Relaxed structures from a DFT study of an O dangling bond (backed by one Si) near the interface of SiO2 on 3C-SiC(001)

They can include metastable forms and reference structures, such as a clean host or a free molecule. Learned potentials proposed many of the starting structures, and made any amorphous part.

A periodic cell (C78H3O73Si115, charge -1), relaxed in HSE06:
269
Lattice="11.1075 0 0 0 11.1075 0 -0.1106 0.0159 25.7535" pbc="T T T"
O 3.437 0.269 0.032
O 10.161 1.258 0.018
O 4.448 4.502 0.005
O 9.474 8 0.032
O 0.637 10.061 0.029
O 4.942 9.196 0.055
Si 0.573 4.367 0.507
Si 3.493 5.71 0.52
Si 7.893 4.899 0.571
Si 5.759 7.919 0.625
Si 8.581 9.246 0.577
Si 2.716 1.564 0.693
Si 10.98 0.107 0.841
Si 6.672 1.009 0.774
Si 9.381 2.445 0.842
Si 10.23 6.853 0.845
Si 1.485 8.867 0.774
Si 5.157 3.364 0.855
Si 4.192 10.294 0.924
C 2.064 5.056 1.591
C 4.593 6.839 1.642
C 7.195 8.557 1.687
C 1.264 0.942 1.784
C 10.644 3.429 1.788
C 6.473 4.304 1.758
C 8.923 5.938 1.787
C 0.401 7.757 1.828
C 9.691 10.26 1.785
C 5.507 0.049 1.898
C 8.041 1.691 1.876
C 3.823 2.526 1.85
C 2.868 9.447 1.889
Si 2.916 3.839 2.816
Si 5.525 5.589 2.781
Si 1.266 6.4 2.792
Si 8.031 7.252 2.809
Si 3.751 8.095 2.833
Si 8.876 0.406 2.911
Si 0.413 2.193 2.877
Si 7.25 3.022 2.914
Si 9.787 4.696 2.887
Si 10.59 9.001 2.893
Si 6.38 9.831 2.866
Si 2.064 10.745 2.934
Si 4.659 1.299 2.969
C 10.21 1.298 3.946
C 4.223 4.722 3.888
C 11.083 5.569 3.927
C 6.766 6.432 3.927
C 2.511 7.238 3.934
C 9.313 8.111 3.937
C 5.065 8.96 3.922
C 3.358 0.454 4.019
C 5.947 2.176 4
C 1.67 3.027 3.975
C 8.519 3.864 3.995
C 0.77 9.865 3.975
C 7.625 10.665 4.001
Si 5.07 3.458 5.032
Si 0.812 4.299 5.043
Si 7.637 5.156 5.031
Si 3.375 5.983 5.015
Si 10.203 6.844 5.013
Si 5.92 7.699 5.025
Si 1.649 8.548 5.015
Si 4.219 10.248 5.04
Si 11.045 0.03 5.056
Si 6.786 0.864 5.061
Si 2.51 1.744 5.07
Si 9.364 2.574 5.052
Si 8.484 9.389 5.053
C 5.498 0.004 6.136
C 1.224 0.881 6.143
C 8.078 1.717 6.13
C 3.798 2.596 6.138
C 10.641 3.438 6.139
C 6.354 4.305 6.117
C 2.094 5.146 6.125
C 8.925 6 6.122
C 4.641 6.848 6.114
C 0.371 7.702 6.107
C 7.202 8.543 6.136
C 2.929 9.403 6.117
C 9.771 10.259 6.126
Si 8.927 0.432 7.209
Si 4.648 1.297 7.214
Si 0.378 2.156 7.232
Si 7.216 3.01 7.193
Si 2.939 3.869 7.218
Si 9.777 4.719 7.215
Si 5.497 5.577 7.201
Si 1.23 6.428 7.2
Si 8.072 7.275 7.22
Si 3.782 8.128 7.203
Si 10.635 8.984 7.202
Si 6.359 9.832 7.22
Si 2.076 10.695 7.213
C 3.354 0.447 8.306
C 10.2 1.281 8.3
C 5.946 2.153 8.28
C 1.66 3.019 8.316
C 8.493 3.85 8.292
C 4.218 4.728 8.29
C 11.064 5.58 8.302
C 6.778 6.414 8.292
C 2.493 7.292 8.29
C 9.37 8.136 8.301
C 5.063 8.983 8.297
C 0.794 9.84 8.3
C 7.66 10.684 8.295
Si 6.816 0.869 9.359
Si 2.507 1.737 9.402
Si 9.347 2.558 9.378
Si 5.087 3.44 9.356
Si 0.803 4.302 9.399
Si 7.631 5.129 9.37
Si 3.344 6.01 9.363
Si 10.224 6.865 9.4
Si 5.925 7.697 9.371
Si 1.639 8.567 9.395
Si 8.529 9.417 9.395
Si 4.207 10.267 9.383
Si 11.044 11.111 9.403
C 5.527 0.026 10.406
C 8.925 5.985 10.423
C 4.614 6.851 10.441
C 7.245 8.538 10.425
C 1.197 0.873 10.477
C 8.095 1.691 10.481
C 3.82 2.617 10.451
C 10.62 3.412 10.456
C 6.355 4.261 10.465
C 2.074 5.195 10.479
C 0.385 7.741 10.532
C 2.903 9.416 10.486
C 9.795 10.262 10.545
Si 6.387 9.835 11.45
Si 4.696 1.312 11.487
Si 2.955 3.925 11.527
Si 9.746 4.694 11.496
Si 5.474 5.572 11.506
Si 8.093 7.25 11.515
Si 8.942 0.438 11.649
Si 0.357 2.153 11.579
Si 7.233 2.957 11.551
Si 1.22 6.459 11.629
Si 3.764 8.119 11.55
Si 2.054 10.726 11.566
Si 10.646 8.996 11.69
C 3.4 0.491 12.509
C 1.7 3.028 12.544
C 6.768 6.416 12.521
C 5.1 9.005 12.481
C 8.474 3.849 12.604
C 10.993 5.546 12.571
C 7.625 10.622 12.611
C 5.981 2.098 12.665
C 4.208 4.77 12.668
C 9.355 8.046 12.72
C 10.184 1.339 12.826
C 2.5 7.293 12.813
C 0.804 9.929 12.814
Si 5.986 7.762 13.526
Si 4.248 10.293 13.496
Si 2.674 1.828 13.579
Si 5.088 3.436 13.637
Si 0.786 4.271 13.57
Si 7.49 5.082 13.598
Si 6.633 0.631 13.715
Si 8.364 9.283 13.734
Si 9.431 2.808 13.835
Si 9.962 6.56 13.76
Si 3.615 6.14 13.883
Si 1.862 8.772 13.855
Si 0.203 0.28 13.961
O 3.862 2.631 14.403
O 10.758 3.519 14.426
O 6.282 4.284 14.404
O 8.636 5.854 14.434
O 4.873 7.037 14.401
O 7.104 8.499 14.431
O 3.175 9.548 14.407
O 5.326 11.053 14.389
O 1.558 1.072 14.456
H 1.72 4.905 14.458
H 9.219 9.797 14.791
O 7.529 0.65 15.046
O 10.876 6.579 15.079
O 8.574 2.81 15.227
O 1.167 8.588 15.293
O 3.224 5.696 15.393
O 10.683 0.073 15.455
Si 7.907 1.692 16.205
Si 0.455 7.489 16.208
Si 10.579 0.761 16.936
Si 2.688 5.574 16.908
O 6.602 2.109 17.036
O 0.224 2.188 16.966
O 2.096 4.078 16.959
O 1.487 6.644 17.101
O 10.462 8.16 17.127
O 9.006 1.06 17.178
Si 1.179 3.117 17.867
O 5.822 4.339 17.982
O 3.759 5.857 18.074
O -0.003 10.922 18.124
O 6.101 7.003 18.321
Si 6.131 2.814 18.421
O 8.255 8.374 18.373
O 2.165 2.07 18.602
Si 9.763 7.897 18.561
Si 5.263 5.69 18.674
O 0.313 4.093 18.826
O 9.828 6.302 18.878
Si 6.779 8.301 19.049
O 4.809 2.129 19.096
O 5.915 9.636 19.113
O 7.416 2.804 19.397
O 10.578 8.829 19.627
Si 10.685 10.459 19.63
Si 3.309 2.204 19.73
Si 10.546 5.119 19.721
O 9.227 11.031 19.948
O 3.07 3.672 20.342
O 5.397 5.457 20.27
O 9.46 4.181 20.459
O 0.385 5.942 20.741
O 6.919 8.219 20.68
O 0.589 11.112 20.707
Si 8.199 3.204 20.756
O 6.78 0.051 20.894
O 2.936 1.189 20.932
O 2.054 8.221 20.924
Si 6.031 9.655 20.944
O 4.392 9.561 21.078
Si 8.323 0.284 21.238
O 8.634 1.86 21.536
O 2.875 5.896 21.513
Si 1.53 6.785 21.477
O 7.184 4.022 21.684
Si 5.895 4.964 21.725
Si 1.702 0.516 21.763
Si 3.176 4.354 21.791
Si 3.118 9.075 21.865
O 4.661 4.132 22.366
O 2.304 10.333 22.495
O 8.774 10.41 22.474
O 6.239 6.173 22.692
O 6.313 9.568 22.7
O 1.082 1.508 22.926
O 2.101 3.827 22.851
O 1.103 7.002 23.039
O 3.476 8.113 23.125
Si 7.777 9.417 23.313
O 8.144 7.817 23.371
Si 1.469 2.781 23.873
Si 7.076 6.741 23.914
Si 2.364 7.35 23.993
O 0.395 3.554 24.833
O 2.913 6.064 24.764
O 7.724 5.613 24.871
O 7.992 9.845 24.899
O 6.011 7.308 24.972
O 2.476 2.401 25.072
O 1.983 8.238 25.24
H 7.088 0.256 25.439
O 5.763 2.227 25.747
O 8.503 3.568 25.735
O 10.88 5.759 25.72

A periodic cell (C78H3O73Si115, charge +1), relaxed in HSE06:
269
Lattice="11.1075 0 0 0 11.1075 0 -0.1106 0.0159 25.7535" pbc="T T T"
O 3.444 0.265 0.021
O 10.169 1.251 0.011
O 9.473 7.994 0.038
O 4.948 9.194 0.043
O 0.639 10.054 0.023
Si 0.576 4.373 0.501
Si 3.506 5.713 0.497
Si 7.898 4.888 0.562
Si 5.776 7.922 0.611
Si 8.609 9.248 0.607
Si 2.716 1.558 0.679
Si 10.99 0.104 0.836
Si 6.67 1 0.77
Si 9.389 2.438 0.833
Si 5.161 3.357 0.842
Si 10.236 6.85 0.848
Si 1.486 8.862 0.771
Si 4.195 10.289 0.916
C 2.072 5.062 1.574
C 4.609 6.837 1.625
C 6.477 4.297 1.747
C 7.203 8.563 1.684
C 1.271 0.937 1.78
C 3.825 2.522 1.838
C 10.649 3.426 1.781
C 8.923 5.933 1.78
C 0.404 7.756 1.83
C 9.708 10.26 1.795
C 5.507 0.044 1.896
C 8.046 1.681 1.866
C 2.872 9.443 1.883
Si 2.922 3.84 2.801
Si 5.532 5.585 2.769
Si 1.273 6.397 2.783
Si 8.036 7.249 2.804
Si 3.759 8.091 2.821
Si 8.882 0.405 2.911
Si 0.418 2.191 2.87
Si 7.253 3.016 2.904
Si 9.79 4.69 2.88
Si 10.6 8.997 2.898
Si 6.382 9.83 2.865
Si 2.069 10.742 2.929
Si 4.659 1.297 2.962
C 10.215 1.297 3.943
C 4.229 4.72 3.878
C 11.088 5.565 3.92
C 6.769 6.428 3.92
C 2.519 7.234 3.926
C 9.317 8.107 3.935
C 5.069 8.956 3.917
C 3.362 0.451 4.015
C 5.95 2.172 3.993
C 1.676 3.026 3.966
C 8.521 3.858 3.987
C 0.778 9.863 3.975
C 7.629 10.663 3.999
Si 9.367 2.571 5.048
Si 5.072 3.456 5.025
Si 0.816 4.297 5.036
Si 7.64 5.152 5.025
Si 3.379 5.979 5.008
Si 10.207 6.839 5.009
Si 5.923 7.695 5.021
Si 1.656 8.543 5.011
Si 4.223 10.244 5.036
Si 11.05 0.028 5.054
Si 6.788 0.862 5.058
Si 2.514 1.744 5.064
Si 8.487 9.385 5.051
C 1.228 0.88 6.14
C 8.08 1.714 6.127
C 3.801 2.594 6.133
C 10.645 3.436 6.133
C 6.357 4.301 6.112
C 2.098 5.143 6.119
C 8.927 5.996 6.116
C 4.644 6.844 6.11
C 0.376 7.698 6.101
C 7.204 8.539 6.132
C 2.933 9.399 6.114
C 9.775 10.256 6.122
C 5.501 11.108 6.132
Si 8.929 0.429 7.208
Si 4.649 1.294 7.213
Si 0.38 2.155 7.231
Si 7.217 3.007 7.192
Si 2.941 3.867 7.217
Si 9.779 4.716 7.215
Si 5.499 5.573 7.2
Si 1.233 6.425 7.199
Si 8.075 7.271 7.219
Si 3.785 8.124 7.203
Si 10.639 8.98 7.201
Si 6.361 9.828 7.219
Si 2.08 10.692 7.212
C 3.356 0.445 8.304
C 10.203 1.278 8.297
C 5.948 2.15 8.278
C 1.662 3.017 8.313
C 8.495 3.847 8.289
C 4.22 4.725 8.288
C 11.066 5.577 8.299
C 6.78 6.41 8.289
C 2.495 7.289 8.288
C 9.373 8.131 8.297
C 5.065 8.979 8.295
C 0.797 9.837 8.297
C 7.662 10.68 8.292
Si 6.816 0.865 9.362
Si 2.508 1.735 9.406
Si 9.348 2.555 9.382
Si 5.087 3.437 9.359
Si 0.804 4.299 9.404
Si 7.632 5.126 9.374
Si 3.346 6.007 9.368
Si 10.226 6.862 9.404
Si 5.927 7.693 9.375
Si 1.641 8.563 9.4
Si 8.531 9.413 9.398
Si 4.208 10.264 9.387
Si 11.047 11.108 9.407
C 5.527 0.021 10.406
C 8.926 5.98 10.422
C 4.614 6.848 10.442
C 7.247 8.532 10.423
C 1.198 0.872 10.476
C 8.097 1.686 10.48
C 3.819 2.614 10.452
C 10.622 3.409 10.456
C 6.356 4.258 10.465
C 2.073 5.193 10.48
C 0.385 7.738 10.531
C 2.903 9.414 10.486
C 9.797 10.258 10.543
Si 4.696 1.308 11.495
Si 2.955 3.921 11.537
Si 9.746 4.69 11.505
Si 5.473 5.569 11.516
Si 8.095 7.246 11.524
Si 6.387 9.83 11.456
Si 0.357 2.15 11.588
Si 7.231 2.953 11.558
Si 1.22 6.455 11.64
Si 3.762 8.116 11.561
Si 2.053 10.723 11.575
Si 8.943 0.434 11.656
Si 10.646 8.992 11.699
C 3.399 0.487 12.514
C 1.699 3.025 12.549
C 6.77 6.412 12.524
C 5.101 9.001 12.486
C 8.473 3.845 12.607
C 10.993 5.541 12.576
C 7.628 10.614 12.61
C 5.981 2.094 12.666
C 4.205 4.769 12.674
C 9.357 8.04 12.721
C 10.182 1.337 12.826
C 2.498 7.293 12.817
C 0.801 9.928 12.816
Si 5.989 7.759 13.539
Si 4.248 10.288 13.511
Si 2.674 1.823 13.592
Si 5.086 3.431 13.648
Si 0.786 4.267 13.584
Si 7.487 5.077 13.611
Si 6.635 0.626 13.718
Si 8.367 9.28 13.744
Si 9.961 6.557 13.77
Si 9.424 2.806 13.851
Si 3.611 6.141 13.897
Si 1.855 8.772 13.868
Si 0.198 0.279 13.971
O 3.861 2.627 14.41
O 10.755 3.514 14.434
O 6.278 4.282 14.41
O 8.636 5.85 14.439
O 4.876 7.03 14.406
O 7.111 8.492 14.437
O 3.172 9.543 14.414
O 5.33 11.053 14.393
O 1.554 1.067 14.462
H 1.725 4.899 14.467
H 9.23 9.79 14.795
O 7.549 0.645 15.032
O 10.877 6.58 15.083
O 8.559 2.816 15.235
O 1.148 8.6 15.3
O 3.207 5.716 15.404
O 10.666 0.076 15.456
Si 7.89 1.686 16.205
Si 0.44 7.498 16.217
Si 10.557 0.764 16.937
O 2.063 4.084 16.935
Si 2.657 5.579 16.914
O 6.57 2.082 17.021
O 0.209 2.185 16.968
O 1.467 6.657 17.116
O 10.437 8.159 17.134
O 8.987 1.066 17.185
Si 1.169 3.117 17.858
O 5.953 9.579 17.913
O 5.734 4.283 17.981
O 3.71 5.85 18.099
O -0.043 10.916 18.125
O 6.082 6.934 18.207
Si 6.086 2.768 18.409
O 8.248 8.331 18.427
O 2.165 2.082 18.591
Si 9.761 7.872 18.573
Si 5.224 5.657 18.652
Si 6.663 8.369 18.693
O 0.323 4.085 18.84
O 9.828 6.281 18.878
O 4.794 2.046 19.108
O 7.378 2.788 19.379
O 10.548 8.826 19.641
Si 10.612 10.458 19.616
Si 3.293 2.183 19.732
Si 10.541 5.099 19.724
O 9.114 10.98 19.892
O 5.417 5.502 20.25
O 6.474 8.544 20.308
O 3.131 3.652 20.361
O 9.448 4.149 20.444
O 0.456 0.054 20.715
Si 8.168 3.2 20.728
O 0.36 5.935 20.754
O 2.856 1.17 20.92
O 2.038 8.226 20.892
O 6.673 11.115 20.897
O 4.317 9.722 21.132
Si 8.255 0.272 21.189
Si 5.919 9.716 21.273
O 8.557 1.831 21.503
O 2.87 5.903 21.478
Si 1.52 6.781 21.459
O 7.173 4.029 21.666
Si 5.91 5.005 21.705
Si 1.596 0.549 21.75
Si 3.194 4.37 21.795
Si 3.016 9.124 21.863
O 4.678 4.218 22.393
O 8.715 10.401 22.424
O 2.164 10.345 22.485
O 6.317 6.247 22.618
O 6.334 9.474 22.834
O 1.013 1.551 22.913
O 2.123 3.834 22.852
O 1.118 7.015 23.025
O 3.458 8.176 23.102
O 8.213 7.809 23.359
Si 7.868 9.397 23.375
Si 1.456 2.8 23.865
Si 7.119 6.735 23.902
Si 2.376 7.363 23.98
O 2.974 6.087 24.728
O 0.391 3.573 24.825
O 7.722 5.588 24.849
O 6.07 7.348 24.947
O 8.08 9.877 24.912
O 2.459 2.386 25.056
O 1.98 8.218 25.244
H 7.058 0.228 25.436
O 5.769 2.218 25.738
O 8.51 3.559 25.727
O 4.34 4.508 25.745
O 10.886 5.766 25.716

A periodic cell (C78H3O73Si115, charge -1), relaxed in HSE06:
269
Lattice="11.1075 0 0 0 11.1075 0 -0.1106 0.0159 25.7535" pbc="T T T"
O 3.441 0.26 0.03
O 10.166 1.25 0.017
O 9.472 7.991 0.042
O 0.636 10.054 0.029
O 4.943 9.19 0.051
Si 0.575 4.369 0.506
Si 3.504 5.711 0.506
Si 7.893 4.887 0.567
Si 5.773 7.919 0.621
Si 8.604 9.244 0.608
Si 2.713 1.553 0.69
Si 10.986 0.102 0.845
Si 6.668 0.998 0.777
Si 9.385 2.437 0.841
Si 5.156 3.355 0.85
Si 1.482 8.86 0.777
Si 10.233 6.846 0.854
Si 4.193 10.285 0.925
C 2.07 5.059 1.578
C 4.606 6.834 1.632
C 7.2 8.559 1.689
C 1.267 0.934 1.786
C 3.822 2.519 1.844
C 10.647 3.423 1.784
C 6.473 4.295 1.751
C 8.92 5.93 1.783
C 0.401 7.753 1.833
C 9.703 10.256 1.798
C 5.505 0.041 1.9
C 8.043 1.68 1.87
C 2.868 9.439 1.887
Si 2.918 3.836 2.81
Si 5.529 5.581 2.778
Si 1.27 6.395 2.791
Si 8.033 7.246 2.812
Si 3.755 8.088 2.83
Si 8.878 0.403 2.916
Si 0.415 2.188 2.878
Si 7.25 3.014 2.911
Si 9.787 4.688 2.886
Si 10.596 8.994 2.904
Si 6.38 9.828 2.872
Si 2.066 10.738 2.936
Si 4.656 1.294 2.969
C 10.211 1.294 3.946
C 4.225 4.717 3.882
C 11.084 5.562 3.923
C 6.766 6.426 3.924
C 2.515 7.231 3.93
C 9.314 8.104 3.938
C 5.066 8.953 3.92
C 3.358 0.447 4.018
C 5.947 2.17 3.996
C 1.673 3.024 3.97
C 8.519 3.856 3.99
C 0.774 9.859 3.978
C 7.626 10.66 4.002
Si 5.07 3.452 5.03
Si 0.813 4.294 5.042
Si 7.637 5.149 5.03
Si 3.376 5.976 5.014
Si 10.204 6.837 5.014
Si 5.92 7.693 5.026
Si 1.652 8.541 5.017
Si 4.22 10.242 5.041
Si 11.046 0.025 5.058
Si 6.785 0.859 5.063
Si 2.51 1.74 5.069
Si 9.364 2.568 5.053
Si 8.484 9.383 5.056
C 1.224 0.877 6.141
C 8.077 1.712 6.128
C 3.798 2.591 6.135
C 10.641 3.433 6.136
C 6.354 4.299 6.114
C 2.094 5.14 6.121
C 8.924 5.994 6.119
C 4.641 6.842 6.112
C 0.372 7.695 6.104
C 7.201 8.537 6.134
C 2.93 9.396 6.116
C 9.771 10.254 6.124
C 5.497 11.106 6.134
Si 8.925 0.427 7.209
Si 4.646 1.292 7.214
Si 0.377 2.151 7.232
Si 7.214 3.004 7.193
Si 2.938 3.863 7.218
Si 9.776 4.713 7.216
Si 5.496 5.57 7.202
Si 1.229 6.422 7.2
Si 8.071 7.269 7.22
Si 3.782 8.121 7.204
Si 10.635 8.978 7.203
Si 6.358 9.826 7.22
Si 2.076 10.689 7.213
C 3.352 0.442 8.303
C 10.199 1.276 8.298
C 5.944 2.147 8.277
C 1.659 3.014 8.313
C 8.492 3.845 8.289
C 4.216 4.722 8.288
C 11.063 5.575 8.3
C 6.776 6.408 8.289
C 2.492 7.286 8.288
C 9.369 8.13 8.298
C 5.062 8.977 8.295
C 0.793 9.835 8.298
C 7.658 10.678 8.292
Si 6.813 0.863 9.359
Si 2.504 1.731 9.402
Si 9.345 2.553 9.378
Si 5.085 3.434 9.356
Si 0.801 4.296 9.399
Si 7.629 5.124 9.37
Si 3.342 6.004 9.364
Si 10.222 6.859 9.4
Si 5.923 7.691 9.372
Si 1.638 8.561 9.396
Si 8.527 9.41 9.395
Si 4.205 10.261 9.384
Si 11.042 11.105 9.402
C 5.524 0.02 10.403
C 3.817 2.611 10.449
C 8.923 5.98 10.42
C 4.611 6.846 10.439
C 7.242 8.531 10.422
C 1.194 0.868 10.474
C 8.092 1.686 10.477
C 10.617 3.407 10.454
C 6.353 4.256 10.462
C 2.071 5.189 10.477
C 0.383 7.735 10.529
C 2.9 9.411 10.484
C 9.793 10.256 10.541
Si 6.383 9.828 11.45
Si 4.692 1.305 11.488
Si 7.229 2.951 11.549
Si 2.951 3.919 11.528
Si 9.743 4.688 11.496
Si 5.471 5.567 11.506
Si 8.091 7.244 11.516
Si 8.939 0.432 11.648
Si 0.353 2.148 11.579
Si 1.216 6.453 11.63
Si 3.761 8.114 11.552
Si 2.05 10.721 11.566
Si 10.642 8.99 11.689
C 3.395 0.484 12.508
C 1.696 3.023 12.542
C 6.765 6.411 12.518
C 5.097 9 12.481
C 8.469 3.843 12.601
C 10.989 5.54 12.572
C 7.622 10.615 12.605
C 5.978 2.093 12.66
C 4.204 4.764 12.664
C 9.353 8.04 12.716
C 10.179 1.334 12.822
C 2.495 7.288 12.81
C 0.798 9.924 12.811
Si 5.985 7.758 13.528
Si 4.245 10.286 13.502
Si 2.67 1.821 13.579
Si 5.084 3.429 13.635
Si 0.781 4.265 13.571
Si 7.485 5.076 13.596
Si 6.63 0.624 13.71
Si 8.362 9.279 13.733
Si 9.421 2.801 13.836
Si 9.957 6.557 13.762
Si 3.612 6.136 13.881
Si 1.854 8.767 13.857
Si 0.195 0.275 13.958
O 3.857 2.626 14.399
O 10.751 3.512 14.424
O 6.276 4.279 14.4
O 8.632 5.848 14.43
O 4.871 7.029 14.394
O 7.108 8.49 14.424
O 3.166 9.542 14.404
O 5.323 11.056 14.382
O 1.551 1.066 14.453
H 1.714 4.898 14.46
H 9.224 9.792 14.783
O 7.539 0.644 15.028
O 10.865 6.578 15.084
O 8.561 2.806 15.224
O 1.149 8.588 15.29
O 10.67 0.073 15.45
O 3.218 5.694 15.387
Si 7.886 1.681 16.198
Si 0.443 7.489 16.215
Si 10.557 0.763 16.927
O 2.079 4.076 16.928
Si 2.68 5.573 16.902
O 6.579 2.115 17.014
O 0.218 2.182 16.959
O 1.481 6.642 17.097
O 10.46 8.152 17.147
O 8.992 1.074 17.178
Si 1.175 3.117 17.846
O 5.797 4.33 17.977
O 3.734 5.834 18.083
O 5.913 9.721 18.06
O -0.042 10.922 18.122
O 6.095 6.992 18.225
Si 6.107 2.807 18.401
O 8.24 8.351 18.409
O 2.165 2.083 18.59
Si 5.268 5.714 18.634
Si 9.728 7.888 18.57
Si 6.619 8.509 18.671
O 0.323 4.091 18.817
O 9.833 6.291 18.892
O 4.801 2.119 19.109
O 7.397 2.796 19.38
O 10.547 8.832 19.642
Si 10.618 10.459 19.613
Si 3.299 2.203 19.724
Si 10.551 5.105 19.714
O 9.139 11.012 19.911
O 5.404 5.498 20.242
O 3.081 3.663 20.365
O 9.478 4.141 20.449
O 6.57 8.501 20.361
O 0.486 0.051 20.703
Si 8.184 3.207 20.728
O 0.392 5.919 20.749
O 6.681 0.02 20.92
O 2.882 1.181 20.914
O 2.051 8.223 20.898
O 4.341 9.7 21.121
Si 8.256 0.278 21.197
Si 5.954 9.69 21.233
O 8.555 1.843 21.52
O 2.89 5.91 21.512
Si 1.535 6.78 21.461
Si 1.623 0.55 21.735
O 7.199 4.061 21.656
Si 5.913 5.011 21.685
Si 3.203 4.369 21.797
Si 3.045 9.121 21.854
O 4.695 4.187 22.366
O 8.723 10.405 22.437
O 2.193 10.349 22.474
O 6.287 6.236 22.638
O 6.328 9.488 22.832
O 1.036 1.553 22.902
O 2.145 3.841 22.876
O 1.119 7.014 23.026
O 3.46 8.18 23.111
O 8.199 7.806 23.366
Si 7.853 9.4 23.368
Si 1.466 2.797 23.867
Si 7.105 6.734 23.904
Si 2.377 7.367 23.981
O 2.976 6.095 24.739
O 0.397 3.57 24.826
O 7.716 5.587 24.854
O 8.071 9.868 24.915
O 6.06 7.34 24.959
O 2.457 2.376 25.064
O 1.966 8.221 25.241
H 7.058 0.231 25.439
O 5.765 2.217 25.744
O 8.508 3.558 25.731
O 4.333 4.504 25.75
O 10.881 5.761 25.72
